Crystal & Symmetry & Theory & Result \\
\hline
tetragonal BaMgO$_2$ & P4/nmm, #129 & DFT (r2SCAN) & magnitude of e²qQ/h at the Mg site 4.55 MHz; highest pure quadrupole resonance frequency of magnesium 1.37 MHz \\
tetragonal CaMg$_4$Sn$_3$ & P4/mmm, #123 & DFT (r2SCAN) & magnitude of e²qQ/h at the Mg site 0.517 MHz; highest pure quadrupole resonance frequency of magnesium 0.152 MHz \\
orthorhombic Li$_2$CuRuF$_8$ & Cmmm, #65 & r2SCAN+U & magnitude of e²qQ/h at the Cu site 110 MHz; highest pure quadrupole resonance frequency of copper 55.6 MHz; V$_{zz}$ at the Ru nucleus 17.0 ×10²¹ V/m²; Ru quadrupolar asymmetry parameter η$_Q$ 0.18; magnitude of e²qQ/h at the Ru site 189 MHz; highest pure quadrupole resonance frequency of ruthenium 56.2 MHz \\
triclinic C$_{10}$H$_6$BrN$_3$S & P$\bar{1}$, #2 & r2SCAN+rVV10 & magnitude of e²qQ/h at the Br site 595 MHz; highest pure quadrupole resonance frequency of bromine 298 MHz \\
monoclinic CaCu$_2$F$_6$ & C2/m, #12 & r2SCAN+U & magnitude of e²qQ/h at the Cu site 117 MHz; highest pure quadrupole resonance frequency of copper 63.3 MHz \\
K2UI2Cl4 & C2/m & r2SCAN+U & magnitude of e²qQ/h at the I site 217 MHz; highest pure quadrupole resonance frequency of iodine 64.7 MHz; V$_{zz}$ at the Cl nucleus 2.69 ×10²¹ V/m²; Cl quadrupolar asymmetry parameter η$_Q$ 0.07; magnitude of e²qQ/h at the Cl site 5.32 MHz; highest pure quadrupole resonance frequency of chlorine 2.66 MHz \\
tetragonal Ca$_2$Cu$_3$ZnGe$_4$ & P$\bar{4}$m2, #115 & DFT (r2SCAN) & magnitude of e²qQ/h at the Zn site 3.95 MHz; highest pure quadrupole resonance frequency of zinc 1.18 MHz \\
monoclinic Sc$_2$Ti$_2$O$_7$ & C2/m, #12 & DFT (r2SCAN) & magnitude of e²qQ/h at the Ti site 6.40 MHz; highest pure quadrupole resonance frequency of titanium 1.37 MHz \\
orthorhombic BaSrCuGe$_3$ & Fmmm, #69 & DFT (r2SCAN) & magnitude of e²qQ/h at the Sr site 4.12 MHz; highest pure quadrupole resonance frequency of strontium 0.686 MHz; V$_{zz}$ at the Cu nucleus 5.24 ×10²¹ V/m²; Cu quadrupolar asymmetry parameter η$_Q$ 0.00; magnitude of e²qQ/h at the Cu site 27.9 MHz; highest pure quadrupole resonance frequency of copper 13.9 MHz \\
cubic La$_3$Pd$_3$Te$_4$ & I$\bar{4}$3d, #220 & r2SCAN+rVV10 & magnitude of e²qQ/h at the Pd site 44.8 MHz; highest pure quadrupole resonance frequency of palladium 13.5 MHz; V$_{zz}$ at the Te nucleus -17.6 ×10²¹ V/m²; Te quadrupolar asymmetry parameter η$_Q$ 0.00 \\
rhombohedral BaMn$_2$(PO$_4$)$_2$ & R$\bar{3}$, #148 & r2SCAN+U & magnitude of e²qQ/h at the Mn site 7.47 MHz; highest pure quadrupole resonance frequency of manganese 2.24 MHz; V$_{zz}$ at the P nucleus -2.91 ×10²¹ V/m²; P quadrupolar asymmetry parameter η$_Q$ 0.00 \\
tetragonal Ti$_2$CoIr$_2$AgAl$_2$ & P$\bar{4}$m2, #115 & DFT (r2SCAN) & magnitude of e²qQ/h at the Al site 0.353 MHz; highest pure quadrupole resonance frequency of aluminum 0.095 MHz \\
hexagonal MgNi$_3$Rh$_3$P$_4$ & P$\bar{6}$m2, #187 & DFT (r2SCAN) & magnitude of e²qQ/h at the Ni site 4.00 MHz; highest pure quadrupole resonance frequency of nickel 2.00 MHz; V$_{zz}$ at the Rh nucleus 2.57 ×10²¹ V/m²; Rh quadrupolar asymmetry parameter η$_Q$ 0.63 \\
monoclinic BaLa$_2$F$_8$ & C2/m, #12 & DFT (r2SCAN) & magnitude of e²qQ/h at the La site 47.4 MHz; highest pure quadrupole resonance frequency of lanthanum 10.1 MHz \\
tetragonal Mg$_2$Pt$_4$CuSi$_3$ & P$\bar{4}$m2, #115 & DFT (r2SCAN) & magnitude of e²qQ/h at the Cu site 14.1 MHz; highest pure quadrupole resonance frequency of copper 7.03 MHz \\
monoclinic ScZrSn$_2$ & P2/c, #13 & DFT (r2SCAN) & magnitude of e²qQ/h at the Zr site 5.28 MHz; highest pure quadrupole resonance frequency of zirconium 1.50 MHz \\
monoclinic NbPd$_4$In & C2/m, #12 & DFT (r2SCAN) & magnitude of e²qQ/h at the In site 101 MHz; highest pure quadrupole resonance frequency of indium 16.3 MHz \\
monoclinic Pb$_4$O$_2$SCl$_2$ & C2/m, #12 & r2SCAN+rVV10 & magnitude of e²qQ/h at the S site 10.1 MHz; highest pure quadrupole resonance frequency of sulfur 5.07 MHz; V$_{zz}$ at the Cl nucleus -1.65 ×10²¹ V/m²; Cl quadrupolar asymmetry parameter η$_Q$ 0.53; magnitude of e²qQ/h at the Cl site 3.25 MHz; highest pure quadrupole resonance frequency of chlorine 1.70 MHz \\
monoclinic Mg₂CoWO₆ & P2₁/c, no. 14 & r2SCAN+U & magnitude of e²qQ/h at the Co site 88.8 MHz; highest pure quadrupole resonance frequency of cobalt 17.9 MHz; V$_{zz}$ at the W nucleus -8.08 ×10²¹ V/m²; W quadrupolar asymmetry parameter η$_Q$ 0.68 \\
orthorhombic SrAg$_5$Al$_2$ & Immm, #71 & DFT (r2SCAN) & magnitude of e²qQ/h at the Al site 6.89 MHz; highest pure quadrupole resonance frequency of aluminum 1.84 MHz \\
orthorhombic Sc$_2$Mg$_3$Al$_2$ & Cmmm, #65 & DFT (r2SCAN) & magnitude of e²qQ/h at the Al site 6.09 MHz; highest pure quadrupole resonance frequency of aluminum 1.77 MHz \\
LaCuAu3 & Cmcm & DFT (r2SCAN) & magnitude of e²qQ/h at the Cu site 7.53 MHz; highest pure quadrupole resonance frequency of copper 3.77 MHz \\
tetragonal BaCeTi$_2$O$_5$ & P4/mmm, #123 & r2SCAN+U & magnitude of e²qQ/h at the Ti site 16.0 MHz; highest pure quadrupole resonance frequency of titanium 3.43 MHz \\
cubic La$_{12}$Co$_6$Zn & Im$\bar{3}$, #204 & DFT (r2SCAN) & magnitude of e²qQ/h at the Co site 33.4 MHz; highest pure quadrupole resonance frequency of cobalt 7.15 MHz; V$_{zz}$ at the Zn nucleus -0.20 ×10²¹ V/m²; Zn quadrupolar asymmetry parameter η$_Q$ 0.14; magnitude of e²qQ/h at the Zn site 0.599 MHz; highest pure quadrupole resonance frequency of zinc 0.179 MHz \\